First-principles data

Formula & Symmetry & System & Method & Remark & Magnetic moment per atom [μ_B/atom] & expt. \\
\hline
W3Fe & #225 & - & r²SCAN & not the ground state & 0.54 & - \\
corundum V2O3 & #167 & ε_biax = -3% in the (10-10) plane & GGA-PBEsol & - & 0.42 & - \\
MnPb2 & #140 & [110], [001] shear strain component = +4.5% & DFT-LDA & - & 0.00 & - \\
CuSnO2 & #194 & - & MVS & - & 0.30 & - \\
rhombohedral BiFeO3 & R3c & +2% biaxial strain in the (10-10) plane & GGA-PBEsol & - & 0.00 & BiFeO3 (perovskite): saturation moment per atom = 0.01 μB (in a saturating field, 5 K, weak ferromagnetism of canted antiferromagnet, epitaxial film, SQUID magnetometry) \\
K2CrH5 & #123 & - & HSE & not the ground state & 0.38 & - \\
VFeF6 & #148 & ε_biax = -2% in the (0001) plane & HSE & - & 0.38 & - \\
Mn2PtGe & #123 & - & r²SCAN & - & 1.97 & - \\